First-principles data

[rev-vdW-DF2] Li2N2C2SO (#6): ρ = 1.575 g/cm3, average nearest-neighbor distance ⟨d_NN⟩ = 1.451 Å, cell length a = 4.027 Å, cell parameter along the b axis = 5.855 Å, c-axis length = 5.310 Å, cell angle beta (conventional cell) = 106.3 deg
[optB88-vdW] Zn3CdIr4Rh4Al4 (#215), lattice parameters set to Mg3CdIr4Rh4Al4 values (remark: doubtful): density of states N(E) averaged over approximately E_F ± 0.4 eV = 0.349 states/eV per atom
[r2SCAN+rVV10] Hf3TaSe7Te (#156): E_f = -1.3 eV atom⁻¹
[SCAN] cubic CaVO3: density of states N(E) averaged over approximately E_F ± 0.2 eV = 0.281 states/eV per atom, spin polarization P close to the Fermi level = 89.85 %, largest atomic spin magnetic moment = 0.969 μB